An In$_{\mathrm{Ga}}^{×}$ center (site 1 of 3) in In$_{2}$Ga$_{3}$P$_{4}$As in Cm (pure-element reservoirs, 30-atom supercell) was studied in DFT-PBEsol, where its E$_{form}$ equals 0.31 eV.
Ba$_{2}$Mg$_{3}$Si$_{4}$ in P-1 was studied in DFT-HSE06, where its mean density of states in a window of roughly ±0.4 eV centred on E$_{F}$ equals 0.212 states/eV per atom.